DFT results

1. α-cristobalite SiO2(101) with 4.9 single silanols per nm², C atom (in C7H13N2Zr; bonded to H, 2 C and Zr; one of 5 alike) of the adsorbed product of the step O-Zr(C5H5)(NMe2)2* + NH3 → O-Zr(C5H5)(NH2)(NMe2)* + HNMe2 (earlier: ZrCp(NMe2)3 binds at O-H and loses NMe2 as HNMe2), coverage 0.61 per nm²: r2SCAN ΔSCF on r2SCAN+rVV10 geometries (remark: not checked against measurements; the product may have lower forms) core-level C 1s binding-energy shift (relative to C bonded to H, 2 C and Zr in gaseous ZrCp(NMe2)3) 0.39 eV, initial-state part of the C 1s shift (relative to C bonded to H, 2 C and Zr in gaseous ZrCp(NMe2)3) 0.82 eV, final-state (screening) part of the C 1s shift (relative to C bonded to H, 2 C and Zr in gaseous ZrCp(NMe2)3) -0.43 eV
2. Mo(110), with half a layer of O in threefold hollows (2×1), C atom (bonded to H, 2 C and Mg; C-C 1.41 to 1.42 Å, C-Mg 2.48 Å; one of 5 alike) of intact adsorbed MgCp2, coverage 0.89 per nm²: PBEsol ΔSCF on r2SCAN+rVV10 geometries (remark: not checked against measurements; partly dissociated, with a bond stretched by over 18%) core-level C 1s binding-energy shift (relative to C bonded to H, 2 C and Mg in gaseous MgCp2, after adding the adsorbate-free surface's work function) -1.12 eV
3. bare Ru(0001), C atom (in C10H24N3W; bonded to N and 3 C; one of 2 alike) of reacted W(NtBu)2(NMe2)2 (split into C10H24N3W (on Ru) and C2H6N (on Ru)), coverage 0.63 per nm²: RPBE ΔSCF on r2SCAN+rVV10 geometries (remark: not checked against measurements; other products may be lower) core-level C 1s binding-energy shift (relative to C bonded to N and 3 C in gaseous W(NtBu)2(NMe2)2, after adding the adsorbate-free surface's work function) -0.15 eV
4. amorphous Si3N4 bearing 4.3 NH2 groups and 4.3 NH groups per square nanometer, C atom (bonded to H, O and C, and to N of the surface) of intact adsorbed MeCHO, surface coverage 0.86 nm⁻²: HSE06 ΔSCF on r2SCAN+rVV10 geometries (remark: not checked against measurements; one small patch, and a learned potential made the glass; the surface is metastable, as it has a lower form; at best metastable, as a reacted form is lower) core-level C 1s binding-energy shift (relative to C bonded to H, O and C in gaseous MeCHO) -2.99 eV
5. Si(100)-(2×1), with one H on each dimer atom, C atom (in CO2; bonded to 2 O, and to Si of the surface) of reacted CO2 (inserted into a surface Si-Si bond), coverage 0.85 per nm²: HSE06 ΔSCF on r2SCAN+rVV10 geometries (remark: not checked against measurements; other products may be lower; less sure, as electrons probably drifted into a level that the hole pulls down) C 1s binding energy shift relative to C bonded to 2 O in gas-phase CO2 -5.57 eV
6. bare, unpassivated (100) TiN, C atom (bonded to 3 H and C) of intact adsorbed SiMe3(OEt), surface coverage 0.86 nm⁻²: r2SCAN ΔSCF on r2SCAN+rVV10 geometries (remark: not checked against measurements; the hole is probably overscreened in this small cell) core-level C 1s binding-energy shift (relative to C bonded to 3 H and C in gaseous SiMe3(OEt), after adding the adsorbate-free surface's work function) -1.35 eV, final-state (screening) part of the C 1s shift (relative to C bonded to 3 H and C in gaseous SiMe3(OEt), after adding the adsorbate-free surface's work function) -2.07 eV
7. clean α-Al2O3(0001), C atom (bonded to 3 H and Si; C-Si 1.88 Å) of intact adsorbed SiMe2(NMe2)2, surface coverage 0.73 nm⁻²: HSE06 ΔSCF on r2SCAN+rVV10 geometries (remark: not checked against measurements; at best metastable, as a reacted form is lower) change in C 1s binding energy from that of C bonded to one Si and 3 H in bis(dimethylamino)dimethylsilane vapour 0.81 eV
8. pristine monoclinic HfO2(001), C atom (bonded to H and 2 C; one of 5 alike) of intact adsorbed aniline, surface coverage 0.95 nm⁻²: PBEsol ΔSCF on r2SCAN+rVV10 geometries (remark: not checked against measurements; the surface is metastable, as it has a lower form) core-level C 1s binding-energy shift (relative to C bonded to H and 2 C in gaseous aniline, 1.39 and 1.39 Å from its heavy neighbours) 0.19 eV
9. Ir(111), with a quarter layer of O in fcc hollows (2×2), C atom (bonded to 3 H and In; one of 3 alike) of intact adsorbed InMe3, coverage 0.98 per nm²: r2SCAN ΔSCF on r2SCAN+rVV10 geometries (remark: not checked against measurements; at best metastable, as a reacted form is lower) EB(C 1s) + Φ(adsorbate-free surface) − EB(C 1s, C bonded to 3 H and In in gas-phase InMe3) -1.75 eV, initial-state part of the C 1s shift (relative to C bonded to 3 H and In in gaseous InMe3, after adding the adsorbate-free surface's work function) 0.59 eV, final-state (screening) part of the C 1s shift (relative to C bonded to 3 H and In in gaseous InMe3, after adding the adsorbate-free surface's work function) -2.34 eV
10. Al2O3 on a 4H-SiC(0001) substrate, C atom (bonded to 1 H at 1.09 Å and 3 Si at 1.86 to 1.88 Å; 0.9 Å into the 4H-SiC from the interface at the C face (000-1) of 4H-SiC) in a stack: PBEsol ΔSCF on HSE06 geometries (remark: atoms' shifts narrowly missed their lab check; one small model of the interface) C 1s BE shift (reference: mean peak position inside the 4H-SiC) 0.32 eV, C 1s binding energy shift due to initial-state effects, relative to the average inside the 4H-SiC -0.01 eV, screening contribution to the C 1s binding energy shift relative to the average in the 4H-SiC interior 0.33 eV
11. bare, unpassivated (110) RuAl, C atom (bonded to H and 2 C, and to 2 Ru of the surface) of intact adsorbed Ru(EtCp)2, surface coverage 1.00 nm⁻²: r2SCAN ΔSCF on r2SCAN+rVV10 geometries (remark: not checked against measurements; partly dissociated, with a bond stretched by over 18%; at best metastable, as a reacted form is lower) C 1s BE shift from Ru(EtCp)2 vapor (reference atom: C bonded to H, 2 C and Ru, with heavy neighbors at 1.43, 1.43 and 2.18 Å), with the work function of the surface before adsorption added -0.54 eV, initial-state part of the C 1s shift (relative to C bonded to H, 2 C and Ru in gaseous Ru(EtCp)2, 1.43, 1.43 and 2.18 Å from its heavy neighbours, after adding the adsorbate-free surface's work function) 2.21 eV, final-state (screening) part of the C 1s shift (relative to C bonded to H, 2 C and Ru in gaseous Ru(EtCp)2, 1.43, 1.43 and 2.18 Å from its heavy neighbours, after adding the adsorbate-free surface's work function) -2.75 eV
12. bare amorphous InGaZnO4 substrate, C atom (in C6H15InN; bonded to 3 H and N; one of 2 alike) of reacted (3-dimethylaminopropyl)dimethylindium (split into C6H15InN (on O) and CH3 (on In)), surface coverage 0.86 nm⁻²: r2SCAN ΔSCF on r2SCAN+rVV10 geometries (remark: not checked against measurements; one small patch, and a learned potential made the glass; other products may be lower) core-level C 1s binding-energy shift (relative to C bonded to 3 H and N in gaseous InMe2(dmp)) 0.03 eV, initial-state part of the C 1s shift (relative to C bonded to 3 H and N in gaseous InMe2(dmp)) 0.98 eV, final-state (screening) part of the C 1s shift (relative to C bonded to 3 H and N in gaseous InMe2(dmp)) -0.95 eV
13. 2H-WS2 (space group P63/mmc), carbon–nitrogen defect pair (CS–NS), 2H polytype, at the measured lattice, charge -1, atom: C with 1 N at 1.68 Å and 3 W at 2.03 Å, part of the defect: r2SCAN ΔSCF (remark: such values missed their lab check) ΔEB(C 1s) relative to C_S (q = -2) 2.16 eV, initial-state contribution to the C 1s core-level shift relative to substitutional C on the S site in charge state -2 1.66 eV, final-state relaxation contribution to the C 1s BE shift (reference: C on the S sublattice at charge -2) 0.50 eV
14. pristine monoclinic ZrO2(-111), C atom (bonded to 3 H and C; one of 2 alike) of intact adsorbed acetylacetone (enol), surface coverage 0.75 nm⁻²: HSE06 ΔSCF on r2SCAN+rVV10 geometries (remark: not checked against measurements; at best metastable, as a reacted form is lower) C 1s core-level shift (CLS) referenced to the C atom bonded to 3 H and one C, 1.50 Å from the adjacent heavy atom, in an isolated acetylacetone molecule -1.09 eV
15. Si-face 4H-SiC(0001) with 1 ML of H in on-top sites, C atom (in C3H9Si; bonded to 3 H and Si; one of 3 alike) of the adsorbed product of the step Si-H* + SiMe3(NMe2) → Si-SiMe3* + HNMe2, surface coverage 1.02 nm⁻²: r2SCAN ΔSCF on r2SCAN+rVV10 geometries (remark: not checked against measurements; the product may have lower forms) C 1s core-electron binding energy (CEBE) relative to that of C with 3 H and one Si as bonded neighbours in the free Me3SiNMe2 molecule -0.87 eV, initial-state C 1s binding-energy shift vs. C bound to 3 H and Si in gas-phase (dimethylamino)trimethylsilane (DMATMS) 0.55 eV, electronic relaxation component of the C 1s core-electron binding energy (CEBE) shift from C coordinated by 3 H and one Si in gas-phase N,N-dimethyltrimethylsilylamine -1.42 eV
16. hydroxylated (111) surface of bixbyite-type Y2O3 with a bridging OH coverage of 3.1 nm⁻², C atom (in C2H5S; bonded to 3 H and C) of the adsorbed product of the step OH* + EtSH → SEt* + H2O, surface coverage 0.52 nm⁻²: HSE06 ΔSCF on r2SCAN+rVV10 geometries (remark: not checked against measurements; the product may have lower forms) binding-energy shift of the C 1s photoelectron peak relative to C attached to 3 H and one C in gaseous ethanethiol -1.49 eV